Computed values

LAK on r2SCAN geometries run on amorphous Ga-Zn oxide (Ga:Zn = 1:1), Zn atom (bonded to 5 O; to 4 O without the defect; 2.58 Å from the defect) at interstitial H (charge -1; as a hydroxyl; nearest metals Ga at 2.5 Å, Zn at 2.6 Å, Zn at 2.8 Å, Zn at 2.8 Å and Ga at 3.1 Å) (remark: such values missed their lab check; a learned potential made the glass; metals trap two of the electrons; includes a lasting rearrangement of the glass) finished: ⁶⁷Zn NMR quadrupolar coupling parameter C_Q = 28.4 MHz